First-principles data

Within hybrid DFT (HSE06), Ta2V4C3N3 (P3m1) (on the lattice of Ta2Nb4C3N3) is found to have a DOS within ~0.4 eV of EF of 0.446 states/eV per atom.

Within r2SCAN+rVV10, ordered ScSe0.5S0.5 (R3m) is found to have a DOS within ~0.4 eV of EF of 0.316 states/eV per atom.

Within AM05, BaMgCu2 (C2/m) is found to have a DOS within ~0.4 eV of EF of 0.534 states/eV per atom.

Within DFT-PBEsol, In2Ge2ScGaTe6 (C2) is found to have a DOS within ~0.4 eV of EF of 0.333 states/eV per atom and a highest Γ-point phonon frequency of the simulation cell of 195.2 cm-1.

La4 Pd3 Pt3 Y2 (I4/mmm) was studied in DFT (r2SCAN), where its DOS within ~0.4 eV of EF equals 0.700 states/eV per atom.

Within optPBE-vdW, Ge1 Sn3 V4 Zr4 (I4mm) is found to have a DOS within ~0.4 eV of EF of 0.628 states/eV per atom and an alloy formation enthalpy from the P4/nmm parent compounds ZrVSn and ZrVGe of 15.08 meV/atom.

ordered V2Se0.25S0.75 (I4mm) was studied in r2SCAN+D3(BJ), where its DOS within ~0.4 eV of EF equals 0.696 states/eV per atom, its highest Γ-point phonon frequency of the simulation cell equals 387.8 cm-1 and its alloy formation enthalpy from the P4/nmm parent compounds V2S and V2Se equals 1.574 meV/atom.

Within HSEsol, Au4 Ca1 Sr1 Y2 Zn4 (C2/m) is found to have a DOS within ~0.4 eV of EF of 0.516 states/eV per atom and an alloy formation enthalpy from the P-3m1 parent compounds SrYAu2Zn2 and CaYAu2Zn2 of 3.857 meV/atom.

Within r2SCAN+D3(BJ)-ATM, Sc3Ti3Ru2Al4 (I4/mmm) (+2.25% shear strain between [100] and [001]) is found to have a DOS within ~0.4 eV of EF of 0.713 states/eV per atom, a total energy per atom referenced to zero strain of 2.246 meV/atom and a shear stress of 1.937 GPa.

Within r2SCAN+rVV10, Ti8Mo2CuNi (I4/mmm) is found to have a DOS within ~0.4 eV of EF of 1.348 states/eV per atom.

In1 Ni6 Sc3 Zn2 (Immm) was studied in DFT (r2SCAN) (remark: doubtful: the average over energy may be far from the value at the Fermi level itself, and can even change the other way), where its DOS within ~0.4 eV of EF equals 0.652 states/eV per atom.

Within DFT-PBEsol, Ge1 Li1 Rh2 (Immm) is found to have a DOS within ~0.4 eV of EF of 0.281 states/eV per atom.